Calculated properties

1. Sc6V6C2NH (Ima2): r2SCAN mean atomic volume 16 Å³/atom
2. WMoN4 (Pm-3n), nonmagnetic calculation: r2SCAN mean atomic volume 30 Å³/atom
3. Pb2InGaTe5 (P3m1): r²SCAN+rVV10 mean atomic volume 35 Å³/atom
4. Cu2AuGe (P63/mmc): r2SCAN mean atomic volume 15 Å³/atom
5. Na2TcPb (P3m1): r2SCAN mean atomic volume 25 Å³/atom
6. CrHfO5 (C2/m): r²SCAN+rVV10 mean atomic volume 13 Å³/atom
7. SrAu4S3 (P21/m): r2SCAN mean atomic volume 24 Å³/atom
8. LaScC2 (I-4): r²SCAN+rVV10 mean atomic volume 17 Å³/atom
9. SrWBS5 (P21/c): r2SCAN mean atomic volume 24 Å³/atom
10. Al2WO6 (P21/c), no spin: r2SCAN mean atomic volume 10 Å³/atom
11. Mg4Ni3Mn5O16 (P2/m): r²SCAN+U mean atomic volume 10 Å³/atom
12. Ta3CoB4 (Pmmm): r2SCAN mean atomic volume 10 Å³/atom
13. Cu2CoScO5 (C2/m): r²SCAN+U mean atomic volume 11 Å³/atom
14. Ga5Si (P2/m): r2SCAN mean atomic volume 19 Å³/atom
15. CaNi3Se4 (Imm2): r2SCAN mean atomic volume 19 Å³/atom
16. TaNbSb2 (C2/m): r²SCAN+rVV10 mean atomic volume 21 Å³/atom
17. Ni3BiN (I-4m2): r²SCAN+rVV10 mean atomic volume 15 Å³/atom
18. Mo3Mn2C (I4/mmm): r2SCAN mean atomic volume 14 Å³/atom
19. SrInAlO4 (P1): r2SCAN mean atomic volume 15 Å³/atom
20. InZrN (R-3m): r2SCAN mean atomic volume 19 Å³/atom
21. orthorhombic CsFeO2: HSE06 mean atomic volume 19 Å³/atom
22. Cu4MoO5 (I4): r2SCAN mean atomic volume 13 Å³/atom
23. La4Zn5P (Cmcm): r2SCAN mean atomic volume 26 Å³/atom
24. ZrSi2N4 (Pbca): r2SCAN mean atomic volume 11 Å³/atom